Crystal & System & Theory & Remark & Result \\
\hline
reaction SnH3(OH)(g) + e⁻ → SnH3⁺(g) + OH⁻(g) + e⁻ & - & r²SCAN-D4//ωB97X-D3(BJ) & not checked against measurements & E_th (thermochemical, 0 K) 9.83 eV \\
B(OEt)3 adsorbed on hydroxylated α-Al2O3(0001), with 15.3 bridging OH per nm² & molecular adsorption, coverage 0.73 nm⁻² & r²SCAN+rVV10 & - & slab deformation energy 0.03 eV; E(adsorbate in adsorbed geometry) − E(relaxed free adsorbate) 0.07 eV; adsorbate-surface interaction energy E_int at the adsorbed geometry -1.11 eV; adsorption energy contribution from nonlocal vdW correlation -0.56 eV \\
Mo(321) with adsorbed COOH & - & rev-vdW-DF2 & - & smallest bond length between O of the adsorbate and Mo of the surface 2.19 Å; smallest bond length between C of the adsorbate and Mo of the surface 2.12 Å; adsorbate O–C bond length 1.34 Å; adsorbate O–H bond length 0.98 Å \\
Cu(111) with adsorbed CH2N(CH2)CH2C(CH2)O & - & rev-vdW-DF2 & - & smallest bond length between O of the adsorbate and Cu of the surface 2.03 Å; smallest bond length between C of the adsorbate and Cu of the surface 2.14 Å; longest carbon-carbon bond length in the adsorbate 1.50 Å; adsorbate C–O bond length 1.35 Å; max. C-N bond length (adsorbate) 1.48 Å \\